First-principles data

PBEsol on HSE06 geometries run on α-quartz SiO2 (#154), Al-for-Si substitution, charge 0, spin 1/2, about C1 symmetry, nucleus: O with 1 Si at 1.60 Å and 1 Al at 1.71 Å, 2.67 Å from the atom with the most spin (remark: HSE06, which gave the structure, may spread the hole too far; the sign means little, as η is near 1) finished: quadrupole coupling eQVzz/h of ¹⁷O = -2.43 MHz
r2SCAN on HSE06 geometries run on corundum (Al2O3), Mg-for-Al substitution, charge +1, spin 1, about C1 symmetry, nucleus: O with 3 Al at 1.87 to 2.05 Å and 1 Mg at 2.36 Å, with the most spin finished: quadrupole coupling eQVzz/h of ¹⁷O = -9.84 MHz, net spin on the atom (in its Voronoi cell) = 0.606 electrons
PBEsol on HSE06 geometries run on monoclinic HfO2 (#14), C-for-O substitution complexed with interstitial H, charge 0, spin 1/2, on the O site with 3 Hf at a mean 2.08 Å, about C1 symmetry, nucleus: O with 4 Hf at 2.16 to 2.28 Å, 2.88 Å from the atom with the most spin (remark: this charge is never the stable one; the sign means little, as η is near 1) finished: quadrupole coupling eQVzz/h of ¹⁷O = -0.74 MHz
PBEsol on HSE06 geometries run on InGaZnO4 (P2/m), Ga on Zn's site next to a vacancy of Zn, Ga and Zn ordered in rows, charge 0, spin 1/2, about Cs symmetry, nucleus: O with 1 Zn at 2.02 Å and 3 In at 2.15 to 2.19 Å, 2.71 Å from the atom with the most spin (remark: this charge is never the stable one; the sign means little, as η is near 1) finished: quadrupole coupling eQVzz/h of ¹⁷O = 0.61 MHz